Simulation summary

Q: What does DFT-r2SCAN give for triclinic MnPd4Au7 in P-1, triclinic?
A: The electronic density of states N(E_F) with SO coupling is 0.36 per eV per atom.

Task: estimate the DFT-r2SCAN result for tetragonal LaPt2P2 in P4/nmm, tetragonal.
Answer: electronic density of states N(E_F) with SO coupling 0.28 per eV per atom and cohesive energy E_c including the spin-orbit interaction 5.30 eV/atom

Q: What does DFT-r2SCAN give for orthorhombic Ca3Pt2As3 in Cmcm, orthorhombic?
A: The electronic density of states N(E_F) with SO coupling is 0.24 per eV per atom.

Task: estimate the DFT-r2SCAN result for tetragonal VIrAl2 in P4/mmm, tetragonal.
Answer: electronic density of states N(E_F) with SO coupling 0.63 per eV per atom and cohesive energy E_c including the spin-orbit interaction 5.17 eV/atom